DFT results

In6N2AsPSb2 (Cm)
functional: DFT (PBEsol)
As–neighbour distance averaged over the 4 closest atoms: 2.581 Å
P–neighbour distance averaged over the 4 closest atoms: 2.512 Å

orthorhombic RaBe2AsP (Cmcm)
functional: HSE06 hybrid DFT
As–neighbour distance averaged over the 4 closest atoms: 2.352 Å

orthorhombic MgGeAsP (I2_12_12_1)
functional: r2SCAN meta-GGA
As–neighbour distance averaged over the 4 closest atoms: 2.511 Å

orthorhombic CaPd2As2P2 (Immm)
functional: r2SCAN meta-GGA
As–neighbour distance averaged over the 4 closest atoms: 2.407 Å

Ga2PAs (Cm)
functional: HSE06 hybrid DFT
As–neighbour distance averaged over the 4 closest atoms: 2.445 Å

monoclinic In4AlAs3Sb2 (Cm)
functional: r2SCAN meta-GGA
As–neighbour distance averaged over the 4 closest atoms: 2.624 Å

monoclinic Al3GaN2AsP (Cm)
functional: r2SCAN meta-GGA
As–neighbour distance averaged over the 4 closest atoms: 2.343 Å
P–neighbour distance averaged over the 4 closest atoms: 2.305 Å

Mg4Bi2AsPO12 (Amm2)
functional: r2SCAN meta-GGA
As–neighbour distance averaged over the 4 closest atoms: 1.676 Å

triclinic Au2AsPSe8 (P1)
functional: r2SCAN+D3(BJ)
As–neighbour distance averaged over the 4 closest atoms: 2.335 Å

monoclinic Al5NAs2PSb (Cm)
functional: r2SCAN meta-GGA
As–neighbour distance averaged over the 4 closest atoms: 2.449 Å
P–neighbour distance averaged over the 4 closest atoms: 2.365 Å

In2Ga2PSbAs2 (Pm)
functional: r2SCAN meta-GGA
As–neighbour distance averaged over the 4 closest atoms: 2.567 Å

orthorhombic Ga3AlSbAs3 (Amm2)
functional: r2SCAN meta-GGA
As–neighbour distance averaged over the 4 closest atoms: 2.485 Å

triclinic Ga3Sb2As (P-1)
functional: r2SCAN meta-GGA
As–neighbour distance averaged over the 4 closest atoms: 2.525 Å

orthorhombic In3AlAs2P2 (Pmm2)
functional: HSE06 hybrid DFT
As–neighbour distance averaged over the 4 closest atoms: 2.583 Å

orthorhombic Rb2AsPSe6 (Imm2)
functional: HSE06 hybrid DFT
As–neighbour distance averaged over the 4 closest atoms: 2.324 Å

InAl4AsPSb3 (Cm)
functional: HSE06 hybrid DFT
As–neighbour distance averaged over the 4 closest atoms: 2.509 Å
P–neighbour distance averaged over the 4 closest atoms: 2.440 Å